pristine (0001) facet of β-phase Si3N4, N atom (in C3H8N; bonded to 2 C, and to Si of the surface) of the adsorbed product of the step Hf(NEtMe)4 → Hf(NEtMe)3* + NEtMe*, at a coverage of 0.67/nm² | PBEsol ΔSCF on r²SCAN+rVV10 geometries (remark: its lab check passed, but had no case like this; the surface is metastable, as it has a lower form; the product may have lower forms) | N 1s BE (vs. E_vac of the adsorbate-free surface, one-point calibration to experiment) 403.60 eV | N 1s binding energy shift relative to the substrate peak 0.79 eV
Cu2O(100) with 5.6 bridging OH per nm² (a model of copper's native oxide), reaction O-H* + MoCl5 → O-MoCl4* + HCl at a full inhibitor layer of (dimethylamino)trimethylsilane (bound by SiMe3(NMe2) + H* → SiC3H9* + C2H7N; 2.8 per nm²), less one molecule per cell,, 1.43 nm² cell, gas at 10 Pa | transition-state theory on optB88-vdW//r²SCAN+rVV10 (remark: not checked against measurements; with estimated vibrations) | lg(r_net / s⁻¹) per site, competing pathways excluded, T = 250 °C 4.1 | lg(r_net / s⁻¹) per site, competing pathways excluded, T = 400 °C 4.1 | lg(r_net / s⁻¹) per site, competing pathways excluded, T = 550 °C 4.0
polar orthorhombic (Pca21) HfO2 with Ti on 6.25% of the cation sites, (001) film at -2% biaxial strain, one quasi-random Hf30Ti2O64 cell, uniform polarization reversal with oxygen crossing the cation planes, through Pbcm | DFT (r2SCAN) (remark: not checked against measurements) | transition-state energy for polarization switching, relative to the initial polar state 143.6 meV per formula unit | relative energy of the reversed state (initial state = 0, dopants not redistributed) 0.1 meV per formula unit | half of the polarisation reversal 2P_s along the c-axis 67.6 μC/cm²
pristine W(110), reaction [C2H5S]* + MoCl5 → Cl* + [C2H5S]MoCl4 at a full inhibitor layer of ethanethiol (bound by EtSH → C2H5S* + ½ H2; 6.1 per nm²), 1.48 nm² slab cell, gas phase at 10 Pa | transition-state theory on rev-vdW-DF2//r²SCAN+rVV10 (remark: not checked against measurements; each molecule is taken to wait as the bound ion; the adsorbed precursor is ionized, so this holds only at about one per cell; with estimated vibrations) | lg(r_net / s⁻¹) per site, competing pathways excluded, T = 250 °C -10.5 | lg(r_net / s⁻¹) per site, competing pathways excluded, T = 400 °C -8.5 | lg(r_net / s⁻¹) per site, competing pathways excluded, T = 550 °C -7.2